Simulation summary

Calculations on BaSrCo₂Rh₄In₈ (P2/m, monoclinic) with r2SCAN yield a mean distance d_avg of the 14 nearest atoms from the Co site of 2.905 angstrom.